Simulation summary

beta-Si3N4 (P63/m), lithium interstitial, +1 charge state, excluding phonon scattering by free carriers, isotropic average by PBEsol (partly with r2SCAN force constants) + T-matrix and Boltzmann transport (remark: the same calculation in r2SCAN missed its lab check on dopants that give free carriers; the defect's scattering is probably a little low; this method makes the pure crystal's conductivity far too high; a defect's relative effect may be much too large; rough, as an atom is too loosely held to be harmonic) => critical defect concentration for a 10% drop in κ_L at 300 K 6.3e+19 per cm³
zinc-blende GaAs (F-43m), Si on Ga's site, charge +1, no free-carrier scattering by r2SCAN + T-matrix and Boltzmann transport (remark: this method missed its lab check on dopants that give free carriers; the defect's scattering is probably a little low) => critical defect concentration for a 10% drop in κ_L at 300 K 4.3e+19 per cm³, critical defect concentration for a 50% drop in κ_L at 300 K 8.8e+20 per cm³
BN (F-43m), interstitial H, charge -1, no free-carrier scattering by HSE06 (partly with r2SCAN force constants) + T-matrix and Boltzmann transport (remark: the same calculation in r2SCAN missed its lab check on dopants that give free carriers; the defect's scattering is probably a little low) => critical defect concentration for a 10% drop in κ_L at 300 K 6.7e+18 per cm³, critical defect concentration for a 50% drop in κ_L at 300 K 1.1e+20 per cm³
4H-SiC, substitutional antimony on the carbon site, 4H structure, hexagonal C lattice site, charge-neutral, spin moment 1 μ_B, orientation-averaged by r2SCAN + T-matrix and Boltzmann transport (remark: this method missed its lab check; leaves out scattering by the defect's spin or reorientation) => critical defect concentration for a 10% drop in κ_L at 300 K 1.1e+18 per cm³, critical defect concentration for a 50% drop in κ_L at 300 K 3.6e+19 per cm³
alpha-Al2O3, substitutional sodium on the aluminum site, -2 charge state, excluding phonon scattering by free carriers, isotropic average by PBEsol (partly with r2SCAN force constants) + T-matrix and Boltzmann transport (remark: the same calculation in r2SCAN missed its lab check on dopants that give free carriers; the defect's scattering is probably a little low) => critical defect concentration for a 10% drop in κ_L at 300 K 6.4e+19 per cm³
C (Fd-3m), F on C's site, neutral, 1 unpaired electron by HSE06 (partly with r2SCAN force constants) + T-matrix and Boltzmann transport (remark: the same calculation in r2SCAN missed its lab check; leaves out scattering by the defect's spin or reorientation; from a small supercell, whose images affect the defect strongly) => critical defect concentration for a 10% drop in κ_L at 300 K 1.6e+18 per cm³, critical defect concentration for a 50% drop in κ_L at 300 K 2.3e+19 per cm³
B1 MgO, substitutional boron on the magnesium site, off-centre B configuration with q = -1, phonon–electron scattering omitted by r2SCAN + T-matrix and Boltzmann transport (remark: this method missed its lab check on dopants that give free carriers; the defect's scattering is probably a little low) => critical defect concentration for a 10% drop in κ_L at 300 K 1.8e+19 per cm³, critical defect concentration for a 50% drop in κ_L at 300 K 2.6e+20 per cm³
diamond cubic Si (Fd-3m), Pb on Si's site, neutral by PBEsol (partly with r2SCAN force constants) + T-matrix and Boltzmann transport (remark: the same calculation in r2SCAN missed its lab check) => critical defect concentration for a 10% drop in κ_L at 300 K 1.2e+18 per cm³, critical defect concentration for a 50% drop in κ_L at 300 K 5.1e+19 per cm³
zinc-blende GaP, substitutional tin on the phosphorus site, q = -1, no scattering by free electrons or holes by PBEsol (partly with r2SCAN force constants) + T-matrix and Boltzmann transport (remark: the same calculation in r2SCAN missed its lab check on dopants that give free carriers; the defect's scattering is probably a little low) => critical defect concentration for a 10% drop in κ_L at 300 K 1.3e+18 per cm³, critical defect concentration for a 50% drop in κ_L at 300 K 3.6e+19 per cm³
ZnInGaO4 (R3m), Er on In's site, ordered model, neutral, averaged over directions by r2SCAN + T-matrix and Boltzmann transport (remark: this method missed its lab check; the real, disordered material conducts heat much less well) => critical defect concentration for a 10% drop in κ_L at 300 K 9.2e+19 per cm³
baddeleyite-type HfO2, substitutional zirconium on the hafnium site, uncharged defects, mean over crystal directions by PBEsol (partly with r2SCAN force constants) + T-matrix and Boltzmann transport (remark: the same calculation in r2SCAN missed its lab check; the host's anharmonic force constants fit less well than usual) => critical defect concentration for a 10% drop in κ_L at 300 K 3.5e+20 per cm³
diamond-cubic Ge, substitutional gallium impurity, q = -1, no scattering by free electrons or holes by HSE06 (partly with r2SCAN force constants) + T-matrix and Boltzmann transport (remark: the same calculation in r2SCAN missed its lab check on dopants that give free carriers) => critical defect concentration for a 10% drop in κ_L at 300 K 1.7e+20 per cm³
zinc-blende InP, substitutional tin on the phosphorus site, q = -1, no scattering by free electrons or holes by HSE06 (partly with r2SCAN force constants) + T-matrix and Boltzmann transport (remark: the same calculation in r2SCAN missed its lab check on dopants that give free carriers; the defect's scattering is probably a little low) => critical defect concentration for a 10% drop in κ_L at 300 K 1.6e+18 per cm³, critical defect concentration for a 50% drop in κ_L at 300 K 4.2e+19 per cm³
α-GaN, substitutional oxygen on the nitrogen site, +1 charge state, excluding phonon scattering by free carriers, isotropic average by HSE06 (partly with r2SCAN force constants) + T-matrix and Boltzmann transport (remark: the same calculation in r2SCAN missed its lab check on dopants that give free carriers; the defect's scattering is probably a little low) => critical defect concentration for a 10% drop in κ_L at 300 K 4.3e+19 per cm³, critical defect concentration for a 50% drop in κ_L at 300 K 9.4e+20 per cm³
wurtzite ZnO (P63mc), substitutional nitrogen on the oxygen site, -1 charge state, excluding phonon scattering by free carriers, isotropic average by HSE06 (partly with r2SCAN force constants) + T-matrix and Boltzmann transport (remark: the same calculation in r2SCAN missed its lab check on dopants that give free carriers; the defect's scattering is probably a little low) => critical defect concentration for a 10% drop in κ_L at 300 K 1.9e+20 per cm³
zinc-blende Ge0.5Si0.5, substitutional tin on the silicon site, ordered structure, neutral charge state by PBEsol (partly with r2SCAN force constants) + T-matrix and Boltzmann transport (remark: the same calculation in r2SCAN missed its lab check; the real, disordered material conducts heat much less well) => critical defect concentration for a 10% drop in κ_L at 300 K 2.3e+18 per cm³, critical defect concentration for a 50% drop in κ_L at 300 K 6.9e+19 per cm³
zinc-blende GaSb (F-43m), H on Sb's site, charge -2, H relaxed off the site, like an interstitial beside a vacancy, no free-carrier scattering by HSE06 (partly with r2SCAN force constants) + T-matrix and Boltzmann transport (remark: the same calculation in r2SCAN missed its lab check on dopants that give free carriers; the defect's scattering is probably a little low; from a small supercell, whose images affect the defect strongly; rough, as an atom is too loosely held to be harmonic) => critical defect concentration for a 10% drop in κ_L at 300 K 6.9e+17 per cm³, critical defect concentration for a 50% drop in κ_L at 300 K 1.4e+19 per cm³
bixbyite In2O3 (Ia-3), Na on In's site, C2-symmetric In site, neutral by r2SCAN + T-matrix and Boltzmann transport (remark: this method missed its lab check) => critical defect concentration for a 10% drop in κ_L at 300 K 3.8e+19 per cm³, critical defect concentration for a 50% drop in κ_L at 300 K 6.3e+20 per cm³
zinc-blende AlAs (F-43m), substitutional magnesium on the aluminum site, q = -1, no scattering by free electrons or holes by HSE06 (partly with r2SCAN force constants) + T-matrix and Boltzmann transport (remark: the same calculation in r2SCAN missed its lab check on dopants that give free carriers; the defect's scattering is probably a little low) => critical defect concentration for a 10% drop in κ_L at 300 K 8.6e+18 per cm³, critical defect concentration for a 50% drop in κ_L at 300 K 1.3e+20 per cm³
cubic BAs (F-43m), Co on B's site, charge -1, 3 unpaired electrons, no free-carrier scattering by PBEsol (partly with r2SCAN force constants) + T-matrix and Boltzmann transport (remark: the same calculation in r2SCAN missed its lab check on dopants that give free carriers; leaves out scattering by the defect's spin or reorientation; from a small supercell, whose images affect the defect strongly) => critical defect concentration for a 10% drop in κ_L at 300 K 6.1e+17 per cm³, critical defect concentration for a 50% drop in κ_L at 300 K 7e+18 per cm³
β-Ga2O3 (C2/m), substitutional antimony on the gallium site, direction-averaged, octahedral Ga position, defect charge +2, carrier scattering of phonons omitted by r2SCAN + T-matrix and Boltzmann transport (remark: this method missed its lab check on dopants that give free carriers; the defect's scattering is probably a little low) => critical defect concentration for a 10% drop in κ_L at 300 K 1.1e+20 per cm³
zinc-blende ZnSe (F-43m), substitutional boron on the zinc site, q = +1, no scattering by free electrons or holes by r2SCAN + T-matrix and Boltzmann transport (remark: this method missed its lab check on dopants that give free carriers; the defect's scattering is probably a little low) => critical defect concentration for a 10% drop in κ_L at 300 K 3.4e+19 per cm³, critical defect concentration for a 50% drop in κ_L at 300 K 6.5e+20 per cm³
zinc-blende InAs, substitutional silicon on the arsenic site, q = -1, no scattering by free electrons or holes by HSE06 (partly with r2SCAN force constants) + T-matrix and Boltzmann transport (remark: the same calculation in r2SCAN missed its lab check on dopants that give free carriers; the defect's scattering is probably a little low) => critical defect concentration for a 10% drop in κ_L at 300 K 6.7e+19 per cm³